First-principles data

Crystal	Symmetry	Case	Theory	Remark	Result
near-interface H_i at the GaAs(001)/pseudomorphic Al0.25Ga0.75As interface	-	2.8 Å into the Al0.25Ga0.75As from interface 1, bonded to 1 As + 1 Ga at charge +1, bonded to 1 Al at charge -1	HSE06	one site in one model; shallow levels aren't counted; its depth differs with its charge	thermodynamically stable charge state for E_F at the GaAs valence band maximum 1 e; stable charge q at the GaAs conduction-band edge Fermi level position -1 e
bare (101) surface of anatase TiO2	-	I atom (bonded to Hf) of intact adsorbed HfI4, coverage 0.86 per nm²	r2SCAN ΔSCF on r2SCAN+rVV10 geometries	not checked against measurements	I 3d5/2 binding energy shift relative to I bonded to Hf in gas-phase HfI4 -2.62 eV; I 3d5/2 binding-energy shift excluding final-state relaxation, relative to I bound to Hf in gaseous HfI4 -1.36 eV; I 3d5/2 core-level shift minus its initial-state part, relative to I bonded to Hf in gas-phase HfI4 -1.26 eV
wurtzite AlN with Mg on 25% of the cation sites and Hf on 25% of the cation sites, with the dopants filling adjacent basal planes in turn	-	stress-free, Al24Mg12Hf12N48 cell	r2SCAN	not checked against measurements	cell parameter a 3.269 angstrom; unit-cell edge c 5.241 angstrom
amorphous SiBCN with 8% H (modelled as Si28B24N54C8H10)	-	reaction Si-N + CH3OH → Si-OCH3 + H-N of one molecule with one Si-N bond, at one 1.79 Å bond picked as typical, with the attacked Si bonded to 4 N, and the leaving N to 3 Si at angles of 114° and 132° to the bond, with the molecule beside it, before it reacts	r2SCAN+rVV10	the glass is a bond-switching model	d(Si–N) between the attacked and leaving atoms 1.79 angstrom; distance of the molecule's oxygen atom from the attacked silicon atom 7.37 angstrom; distance between the O of the molecule and the transferred H 0.99 angstrom; leaving N–transferred H separation 8.40 angstrom
amorphous In-Ga-O with In:Ga = 1:5	-	In atom (bonded to 4 O; to 5 O without the defect; 3.84 Å from the defect) at an O vacancy with two H 3.9 and 4.1 Å away (charge 0; as two H on metals; the missing O was bonded to 3 Ga; the metals nearest to the vacant site are Ga at 2.1 Å, Ga at 2.1 Å, Ga at 2.8 Å, Ga at 2.9 Å and Ga at 2.9 Å)	HSE06 on r2SCAN geometries	such values missed their lab check, which had only other elements; a learned potential made the glass; includes a lasting rearrangement of the glass	C_Q (e²qQ/h) of ¹¹⁵In -95 MHz
amorphous In-Ga-Zn oxide (In:Ga:Zn = 1:4:1)	-	Ga atom (bonded to 5 O; 2.53 Å from the defect) at interstitial H (charge +1; as a hydroxyl; nearest metals Ga at 2.5 Å, Ga at 2.6 Å, Ga at 2.6 Å, Ga at 3.1 Å and Ga at 3.2 Å)	HSE06 on r2SCAN geometries	such values missed their lab check; a learned potential made the glass	⁷¹Ga quadrupole coupling C_Q (eQV_zz/h) 15.6 MHz
Ge DB (Ge_2Si back-bonded) near SiO2/relaxed Si0.25Ge0.75(001)	-	0.5 Å into the Si0.25Ge0.75 from interface 2, total charge 0, reaction: Ge• + HF → Ge-F + H	r2SCAN	one path at one site in one model; a route with other bond changes is lower; not checked against measurements	forward activation energy 1.85 eV; energy of the transition state relative to the final state 0.43 eV
hexagonal cobalt metal (Co)	P63/mmc, #194	F bound to a monovacancy, ferromagnetic, F next to 9 Co	RPBE	-	minimum F-Co distance 2.16 angstrom; distance from F to the nearest ideal Co lattice site (vacant) 0.53 angstrom